First-principles data

GGA-PBEsol predicts that CuInAsCl in I2$_1$2$_1$2$_1$ (+3.6% biaxial strain in (001), no Poisson relaxation) has a strain energy per atom of 17.33 meV per atom and an average in-plane stress (tensile positive) of 3.230 GPa.
MACE-MPA-0 (machine-learned potential) gives Ba2TaRuO6 in P4/mmm (-2% uniaxial strain along [100]) a strain energy per atom of 3.618 meV per atom and a uniaxial tensile stress (negative in compression) of -4.239 GPa.
PET-OMat-S (machine-learned potential) gives Si$_2$CGe in R3m (uniaxial [11$\bar{2}$0] strain of +0.75%) a strain energy per atom of 0.303 meV per atom and a uniaxial tensile stress (negative in compression) of 0.936 GPa.
GFN1-xTB (tight binding) predicts that In4NPAs2 in Pm (-2.4% uniaxial strain along [010]) has a strain energy per atom of 2.778 meV per atom and a uniaxial tensile stress (negative in compression) of -1.541 GPa.
GGA-PBEsol gives Si$_2$GeSn in Pmm2 (uniaxial [001] strain of +1%) a strain energy per atom of 0.639 meV per atom and a uniaxial tensile stress (negative in compression) of 0.866 GPa.
GFN1-xTB (tight binding) gives pilsenite (Bi$_4$Te$_3$) in R$\bar{3}$m ((0001) plane strained biaxially by -1.5%) a strain energy per atom of 2.494 meV per atom and an average in-plane stress (tensile positive) of -0.855 GPa.
PET-OMAD-S (machine-learned potential) gives NbCoPb in F$\bar{4}$3m ((110) plane strained biaxially by +3%) a strain energy per atom of 20.16 meV per atom and an average in-plane stress (tensile positive) of 5.804 GPa.
GGA-PBEsol predicts that Mg$_3$Se$_2$Te in P3m1 ((0001) plane strained biaxially by -0.75%) has a strain energy per atom of 0.765 meV per atom and an average in-plane stress (tensile positive) of -0.509 GPa.
Stillinger-Weber (force field) gives Cd$_2$Zn$_2$S$_3$Se in P3m1 ((0001) plane strained biaxially by +1%) a strain energy per atom of 2.005 meV per atom and an average in-plane stress (tensile positive) of 1.395 GPa.
GGA-PBE predicts that YSc$_2$InN$_4$ in I$\bar{4}$m2 ((001) plane strained biaxially by -2%) has a strain energy per atom of 11.68 meV per atom and an average in-plane stress (tensile positive) of -7.537 GPa.
PBE+D3(BJ) gives W$_3$MoS$_8$ in Imm2 (-4.5% axial strain along [100] at fixed cross-section) a strain energy per atom of 31.33 meV per atom and a uniaxial tensile stress (negative in compression) of -13.44 GPa.
SevenNet-0+D3(BJ) (machine-learned potential) gives Hf$_3$S$_4$Se$_2$ in Cm ((010) plane strained biaxially by -0.5%) a strain energy per atom of 0.322 meV per atom and an average in-plane stress (tensile positive) of -0.478 GPa.
GGA-PBE gives rhombohedral antimony (+1.5% axial strain along [11$\bar{2}$0] at fixed cross-section) a strain energy per atom of 1.919 meV per atom and a uniaxial tensile stress (negative in compression) of 1.277 GPa.
PW91 gives Hf2ZrTiO8 in P-42m (-2.4% biaxial strain in the (001) plane) a strain energy per atom of 17.21 meV per atom and an average in-plane stress (tensile positive) of -10.89 GPa.
PET-MAD-S 1.6 (machine-learned potential) predicts that SnSi4C5 in I-4m2 (+0.75% biaxial strain in the (100) plane) has a strain energy per atom of 1.888 meV per atom and an average in-plane stress (tensile positive) of 3.532 GPa.
MEAM (force field) gives L11 PtCu in R-3m (+1% biaxial strain in the (0001) plane) a strain energy per atom of 2.612 meV per atom and an average in-plane stress (tensile positive) of 2.941 GPa.